First-principles data

Compound  Space group  System  Functional  Remark  Result
ordered W0.25Mo0.75S2  Cm  +2% [010] uniaxial strain  GFN1-xTB (tight binding)  doubtful: it relaxed to a cell whose proportions differ from the given one's by over 8%  E_strain 3.178 meV/atom; uniaxial stress (+ tensile, − compressive) 2.849 GPa
ordered Ge0.4Si0.6  Cm  -3% biaxial strain in (010), no Poisson relaxation  DFT-PBEsol  doubtful  E_strain 26.98 meV/atom
BN  Fmm2  +1% [010] uniaxial strain  rev-vdW-DF2  -  E_strain 0.015 meV/atom; uniaxial stress (+ tensile, − compressive) 0.337 GPa
HfPbO3  Amm2  biaxially strained by +2.4% in the (100) plane  DFT (r2SCAN)  doubtful  E_strain 12.90 meV/atom